Calculated properties

crystal; space group; theory; result; observed
AcIrGe; P4/nmm; r2SCAN+rVV10; "density 11.30 g/cm³; cohesive energy 5.93 eV/atom; states at Fermi level 0.146 per eV per atom"; -
Ba2Ru2HgAs2; I4/mmm; r2SCAN meta-GGA; "density 7.69 g/cm³; energy above competing phases 30 meV/atom; cohesive energy 4.04 eV/atom; states at Fermi level 0.51 per eV per atom"; -
LuCo2B2C; I4/mmm; r2SCAN meta-GGA; "density 8.71 g/cm³; energy above competing phases 26 meV/atom; cohesive energy 6.06 eV/atom; states at Fermi level 0.44 per eV per atom"; -
ScZnPO; R-3m; r2SCAN meta-GGA; "density 4.46 g/cm³; energy above competing phases 93 meV/atom; cohesive energy 4.84 eV/atom"; -
BaHF; P-62m; vdW-DF-cx; "density 4.84 g/cm³; energy above competing phases 7 meV/atom"; -
U2PtC2; I4/mmm; r2SCAN meta-GGA; "density 14.55 g/cm³; energy above competing phases 0 meV/atom; cohesive energy 6.86 eV/atom; states at Fermi level 0.63 per eV per atom"; -
FeB-type HfSi; Pnma; r2SCAN meta-GGA; "density 10.14 g/cm³; energy above competing phases -84 meV/atom; cohesive energy 6.37 eV/atom; states at Fermi level 0.19 per eV per atom"; density = 10.27 g/cm³ (FeB type)
Cs2Pt2Pb; Immm; DFT (PBE); "density 8.32 g/cm³; cohesive energy 3.18 eV/atom; states at Fermi level 0.57 per eV per atom"; -